{"compound": "bare silicon (111) in the adatom and rest-atom (2×2) reconstruction", "system": "surface Si atom (bonded to H and 3 Si; 1.3 Å below the adsorbate-free surface's top heavy atom) beside reacted acetylacetone (enol) (split into C5H7O2 (on Si) and H (on Si)), coverage 0.65 per nm²", "method": "HSE06 ΔSCF on r2SCAN+rVV10 geometries", "remark": "the real surface's full reconstruction is left out; other products may be lower", "Si 2p3/2 BE (vs. E_vac of the adsorbate-free surface, one-point calibration to experiment) [eV]": 104.12, "Si 2p3/2 relative binding energy (substrate line set to zero) [eV]": 0.02}
{"compound": "MoO2Cl2 over fluorinated c-Y2O3(111) (bixbyite, 9.3 F per nm²)", "system": "coverage 0.52 per nm², intact", "method": "r2SCAN+rVV10", "remark": "one of several forms of this termination", "deformation energy of the substrate [eV]": 1.41, "distortion energy of the adsorbate, E_dist,ads [eV]": 2.17, "adsorbate-surface interaction energy E_int at the adsorbed geometry [eV]": -5.80, "nonlocal dispersion component of E_ads [eV]": -0.43, "ΔZPE_ads [eV]": 0.03, "maximum adsorbate vibrational wavenumber (harmonic approximation) [cm-1]": 991}
{"compound": "clean anatase TiO2(101)", "system": "C atom (bonded to H and 2 C, and to Ti of the surface; one of 2 alike) of intact adsorbed MgCp2, coverage 0.86 per nm²", "method": "HSE06 ΔSCF on r2SCAN+rVV10 geometries", "remark": "not checked against measurements; partly dissociated, with a bond stretched by over 18%", "C 1s BE shift from Cp2Mg vapor (reference atom: C bonded to H, 2 C and Mg) [eV]": -1.32}
{"compound": "Ge(100)-(2×1) with the dangling bond of every dimer atom saturated by one H", "system": "C atom (in C4H13N2Si; bonded to 3 H and N; one of 4 alike) of the adsorbed product of the step Ge-H* + SiH(NMe2)3 → Ge-SiH(NMe2)2* + HNMe2, coverage 0.78 per nm²", "method": "r2SCAN ΔSCF on r2SCAN+rVV10 geometries", "remark": "its lab check passed, but had no case like this; the product may have lower forms", "C 1s BE (vs. E_vac of the adsorbate-free surface, one-point calibration to experiment) [eV]": 290.01}
{"compound": "amorphous Ga-Zn oxide (Ga:Zn = 1:5)", "system": "O atom (neighbours Ga at 1.87 Å (which has 4 O), Zn at 1.99 Å (4 O), Zn at 2.01 Å (3 O), Zn at 2.05 Å (5 O); 3.15 Å from the defect) at an O vacancy holding one H (charge +1; as H on metal; the missing O was bonded to 2 Ga and 1 Zn; nearest metals Ga at 1.7 Å, Zn at 2.0 Å, Ga at 2.9 Å, Zn at 3.1 Å and Ga at 3.4 Å)", "method": "r2SCAN ΔSCF", "remark": "not checked against measurements; a learned potential made the glass; without the cell's charged background, about 0.2 eV higher per unit of positive charge", "XPS chemical shift ΔE_b of the O 1s level relative to its mean in the defect-free film [eV]": 0.39}
{"compound": "In-Ga-Zn oxide (amorphous, 2:1:2 metal atomic ratio)", "system": "In atom (bonded to 6 O; 3.76 Å from the defect) at an O vacancy holding one H (charge +1; as H on metal; the missing O was bonded to 2 In and 1 Ga; nearest metals In at 2.0 Å, Ga at 2.0 Å, In at 2.1 Å, Ga at 3.2 Å and Zn at 3.6 Å)", "method": "r²SCAN", "remark": "such values missed their lab check, which had only other elements; a learned potential made the glass; includes a lasting rearrangement of the glass", "C_Q (e²qQ/h) of ¹¹⁵In [MHz]": 108, "asymmetry parameter η of the electric field gradient tensor": 0.68}
{"compound": "Si(001) surface covered with SiO2", "system": "Si dangling bond (backed by three Si, a centre of the Pb family) near the interface, 0.9 Å into the Si from interface 1, total charge 0, reaction: Si-H + HF → Si-F + H2", "method": "HISS", "remark": "one path at one site in one model; not checked against measurements", "E_a,fwd [eV]": 1.64, "reverse reaction barrier [eV]": 2.42, "reaction energy (negative = exothermic) [eV]": -0.78}
{"compound": "homogeneous gas-phase protolytic reaction between TiI4 and HBr producing TiBrI3 and HI", "method": "ωB97X-D3(BJ)", "Ti-Br distance (new bond, first product) [Å]": 2.30, "Mayer's bond order for the new titanium-bromine bond in the first-listed product": 1.24, "Hirshfeld atomic charge of titanium in product 1 [e]": 0.20, "distance between the newly bonded H and I atoms in the second product [Å]": 1.61, "Mayer bond index for the H-I bond formed in the second product": 0.99}
{"compound": "alpha-Al2O3", "space_group": "R-3c", "system": "Ge on Al's site next to Ge on Al's site, in its lowest form at each charge", "method": "r²SCAN", "remark": "the pair may not be bound; not checked against measurements", "minimum principal component of the elastic dipole tensor, charge state +2, Fermi level at the valence band maximum (positive for expansion) [eV]": 1.3, "elastic dipole P_mid (intermediate eigenvalue, positive for outward expansion of the crystal), charge +2, E_F = VBM [eV]": 1.6, "elastic dipole tensor, max. principal value (q = +2, E_F at VBM, > 0 for expansion) [eV]": 17.0}
{"compound": "wurtzite beryllia", "space_group": "P6_3mc", "system": "B–B complex (B_Be–B_Be), charge 0, atom: O with 1 B at 1.40 Å and 2 Be at 1.57 to 1.58 Å, 1.4 Å from the defect", "method": "r2SCAN ΔSCF", "remark": "such values missed their lab check", "O 1s core-electron binding energy shift (ΔCEBE) relative to the pristine lattice [eV]": -0.69, "initial-state contribution to the O 1s core-level shift relative to the perfect crystal [eV]": -0.68, "final-state relaxation contribution to the O 1s BE shift from the perfect-lattice value [eV]": -0.01}
{"compound": "initially bare α-MoO3(010), after replacing 3.1 O per nm² by 2 Cl each", "system": "1.29 nm² cell", "method": "r2SCAN+rVV10", "remark": "a rebuilt layer, which a real surface needn't reach; the slab may be too thin", "number of broken back bonds per cell": 5}
{"compound": "SiO2/Si3N4", "system": "O atom (bonded to 3 Si at 1.74 to 1.96 Å; 4.2 Å from the defect's centre; 1.8 Å into the amorphous SiO2 from the interface) at an O vacancy (charge +2; 5.1 Å into the amorphous SiO2 from the interface) in a stack", "method": "PBEsol ΔSCF on HSE06 geometries", "remark": "atoms' shifts narrowly missed their lab check; one small model of the interface; a final state kept from drawing electrons into an empty level", "O 1s core-electron binding energy shift (ΔCEBE), zeroed at the interior average of the amorphous SiO2 film without the defect [eV]": 2.61, "initial-state contribution to the O 1s core-level shift relative to the mean line position inside defect-free amorphous SiO2 [eV]": 3.22, "final-state contribution to the O 1s core-level shift relative to the mean line inside defect-free amorphous SiO2 [eV]": -0.61}
{"compound": "molybdenum mononitride", "space_group": "Pnma", "system": "interstitial P (P_i), P takes a site of N and pushes that atom out, under 1 bar each of PH3 and H2, if no compound forms", "method": "PBEsol on rescaled r2SCAN geometries", "remark": "not checked against measurements; the defect's cell may have distorted, which slightly raises its energy; the small cell strains the interstitial, raising its energy", "log₁₀ solubility of P (P/host atomic ratio) at 100 °C": -60.4, "log₁₀ solubility of P (P/host atomic ratio) at 400 °C": -33.3, "log₁₀ solubility of P (P/host atomic ratio) at 800 °C": -20.6}
{"compound": "In-Ga-Zn oxide (amorphous, 2:1:1 metal atomic ratio)", "system": "In atom (bonded to 6 O; 3.60 Å from the defect) at an O vacancy (charge 0; the missing O was bonded to 1 In and 2 Ga; nearest metals Ga at 1.1 Å, Ga at 1.7 Å, In at 2.6 Å, In at 3.0 Å and Zn at 3.3 Å)", "method": "HSE06 on r2SCAN geometries", "remark": "such values missed their lab check, which had only other elements; a learned potential made the glass", "C_Q (e²qQ/h) of ¹¹⁵In [MHz]": -177}
{"compound": "α-cristobalite SiO2(101) surface with 4.9 single silanol groups per nm²", "system": "band of the Si-O stretch of O bonded to Hf and Si (mixed with the Hf-O stretch of O bonded to Hf and Si; one mode per cell) at the reacting site after the step O-Hf(OMe)3* + H2S → O-Hf(OMe)2(SH)* + MeOH (earlier: Hf(OMe)4 monomer binds at O-H and loses OMe as MeOH), 1.6 nm² cell", "method": "GGA-PBEsol", "remark": "such values missed their lab check in r2SCAN+rVV10; the product may have lower forms", "harm. freq. [cm-1]": 1032}
{"compound": "3R-molybdenum(IV) sulfide", "space_group": "R3m", "system": "Rh replacing Mo (Rh_Mo)", "method": "r2SCAN+rVV10", "remark": "the spin is unsure", "number of unpaired spins in charge state -2": 1, "local magnetic moment on the Rh atom in charge state -2, within its PAW sphere [μB]": 0.16}